r²SCAN predicts that CdZnP2O7 (space group C2) has a volume of 11.4 A^3/atom.
r²SCAN predicts that CeTaC2 (space group R-3m) has an E_f of -0.54 eV/atom.
GGA-PBE gives CsLu2In8 (space group P4/mmm) (no spin) a volume of 30.3 A^3/atom.
optB86b-vdW gives CsRbLi2O2 (space group C2/m) a total magnetic moment per atom of 0.00 μB/atom.
r²SCAN gives Pt2In3 (space group P-3m1) a ρ_calc of 12.13 g/cm³, an E_coh per atom of 4.31 eV/atom and a density of states at the Fermi level of 0.204 per eV per atom.
r2SCAN+rVV10 predicts that the (001) surface of Sr2InN (space group Cmcm) has a surface energy of 0.69 J/m².
r²SCAN gives Y2Bi4O9 (space group C222) a total magnetic moment per atom of 0.00 μB/atom.
r²SCAN gives PbErBiO4 (space group P4_2/m) a ρ_calc of 8.01 g/cm³ and a decomposition energy ΔEd (compound minus competing phases) of 19 meV/atom.
r²SCAN gives α-Na2MgPb a total magnetic moment per atom of 0.00 μB/atom.
r²SCAN gives CaUSi (space group P4/nmm) a volume of 24.5 A^3/atom.
a learned potential, on a structure that the potential relaxed and DFT didn't predicts that Tl2MoO6 (space group P-31m) has a MLIP-relaxed volume (no DFT relaxation) of 12.45 A^3/atom, a MLIP formation energy (MLIP-relaxed structure, no DFT relaxation) of -1.169 eV/atom and a MLP-predicted formation energy with respect to competing phases for a structure relaxed by the MLP only, without DFT of 158 meV/atom.
r2SCAN predicts that Be-doped AlSb (10^19.3 cm⁻³) grown at 900 °C with an anion share of 0.6 has a log10 of the p-type carrier density in 1/cm³ of 19.30, a log10 of the solubility limit in cm⁻³ of 20.04 and a supersaturation in energy terms of -0.366 eV.
DD-RSH-CAM with spin-orbit coupling gives KIO3 (space group R3c) a calculated lowest direct band-to-band transition energy minus band gap in DD-RSH-CAM of 0.00 eV.
r²SCAN gives Si: the Si(001) surface with 2 Sn and 2 H added, structure 25a53b a net change in energy since the start of -3.39 eV.
PBEsol barriers and modes in the five-frequency model gives copper containing trace antimony at 360 °C under an applied −0.8 GPa (remark: positive pressure is hydrostatic tension) a log₁₀ solute diffusivity (cm²/s) of -16.02.
HSE gives Cs2Pt3Ge4 (space group Ibam) a calculated E_gap of 0.00 eV.